## Fm-3m KF(100) on Aem2 Bi2TeO5(100)
r2SCAN+rVV10 results
work of separation: 0.470 J/m²
shortest distance across: 2.72 Å
interface dipole: -0.779 eV

## P63/mmc Mg(0001) on P6/mmm LaGa2(0001)
r2SCAN+rVV10 results
work of separation: 1.74 J/m²
shortest distance across: 2.75 Å
contact potential: -0.486 eV

## P6/mmm HfB2(10-11) on F-43m AlP(110)
r2SCAN+rVV10 results
shortest distance across: 1.97 Å
interface dipole: -0.209 eV

## β-Al0.5In0.25Ga1.25O3/β-AlGa0.75In0.25O3, coherently strained to (001)-oriented β-Ga2O3
a dielectric-dependent hybrid + spin-orbit coupling results
remark: this method failed a lab check: barrier for holes
hole barrier from the first layer into the second: 0.199 eV

## P63/mmc TaS2(0001) on I41md NbP(101)
r2SCAN+rVV10 results
work of separation: 1.21 J/m²
shortest distance across: 2.21 Å
contact potential: 1.67 eV

## bixbyite-structured Y2O3(110)–Mo(110) interface
r2SCAN+rVV10 results
spacing: 2.31 Å

## Fm-3m YP(100) on I4/mmm SnF4(001)
r2SCAN+rVV10 results
shortest distance across: 2.24 Å
interface dipole: -2.90 eV

## Ga0.125In0.875As/In0.25Al0.75As0.6875Sb0.3125, coherently strained to (001)-oriented In0.375Al0.625As
HSE06 + spin-orbit coupling results
electron barrier from the first layer into the second: 1.05 eV
hole barrier from the first layer into the second: 0.0948 eV
computed first layer's gap: 0.376 eV
computed second layer's gap: 1.52 eV

## amorphous HfO2 with an Ir3Hf metal gate
DFT-r2SCAN results
remark: a learned potential made the glass; this method failed a lab check: effective work function on HfO₂
effective work function: 4.25 eV

## GaAs/In0.125Ga0.875As0.6875Sb0.3125 on GaAs(001)
HSE06 + spin-orbit coupling results
electron barrier from the first layer into the second: -0.0417 eV
hole barrier from the first layer into the second: -0.517 eV
computed first layer's gap: 1.30 eV
computed second layer's gap: 0.745 eV

## Cmcm NiB(010)/C2/m Al2O3(100) stack
r2SCAN+rVV10 with HSE06 band edges results
remark: this method failed a lab check: a barrier's change between two metals on one substrate
electron barrier: 2.63 eV
hole barrier: 4.00 eV

## PrIr3Ga2 (P6/mmm)
DFT-r2SCAN results
bulk modulus: 188 GPa